Simulation summary

CsI in Pm-3m, using the TlI cell parameters by PET-MAD-S 1.6 (machine-learned potential) -> bulk modulus 34 GPa [lab value: unstrained CsI (cubic, Pm-3m): bulk modulus = 13 GPa (polycrystal, 293 K)]
osbornite (TiN) by PBE -> bulk modulus 277 GPa [lab value: bulk modulus = 318 GPa (rock-salt)]
rock-salt VC by PET-OMAD-S (machine-learned potential) -> bulk modulus 284 GPa
NbWGe2Si2 in Amm2 by PET-OMat-S (machine-learned potential) -> bulk modulus 164 GPa
RuP2 in Pnnm, on the lattice of RuAs2 by PET-MAD-S 1.6+D3(BJ) (machine-learned potential) -> bulk modulus 157 GPa
LiNiO2 in P4/mmm, using the LiTiO2 cell parameters by CHGNet 0.3.0 (machine-learned potential) -> bulk modulus 100 GPa
MoMnB4 in Pmmm by PET-OMat-S (machine-learned potential) -> bulk modulus 251 GPa
TiTaMo2 in Fm-3m by MACE-MPA-0 (machine-learned potential) -> bulk modulus 180 GPa
BaCrO3 in Pm-3m, using the BaMoO3 cell parameters by PET-OMat-S (machine-learned potential) -> bulk modulus 57 GPa
SrGeTeS6 in P-31c by PET-OMAD-S (machine-learned potential) -> bulk modulus 49 GPa
AgBiF4 in R-3m by PBE+D3 -> bulk modulus 67 GPa
Mg3ZnO4 in Cmmm by PBE -> bulk modulus 156 GPa
MoGeSi in I4mm by PET-OMat-S (machine-learned potential) -> bulk modulus 175 GPa
ordered Cd0.5Zn0.5WO4 in P2 by PET-OMat-S (machine-learned potential) -> bulk modulus 121 GPa
TiSnTe4 in P2/m by r²SCAN+D3(BJ)-ATM -> bulk modulus 28 GPa
Ti4MoCN4 in Imm2 by PBE -> bulk modulus 284 GPa
Si3Se2O4 in C2 by MACE-MPA-0 (machine-learned potential) -> bulk modulus 69 GPa
cubic perovskite PbSnO3 by PBEsol -> bulk modulus 152 GPa
Sc2InN3 in P-3m1 by PET-MAD-S 1.6 (machine-learned potential) -> bulk modulus 194 GPa
marcasite-type RuSb2 by PBE -> bulk modulus 116 GPa
Nb3AsP2 in Fdd2 by PET-OMat-S (machine-learned potential) -> bulk modulus 176 GPa
LiMgC12 in P6/mmm by r²SCAN -> bulk modulus 171 GPa
W2SiC in P4/mmm by PET-OMAD-S (machine-learned potential) -> bulk modulus 261 GPa
ordered Ta0.25Nb0.75O2 in P2/m by SevenNet-0 (machine-learned potential) -> bulk modulus 198 GPa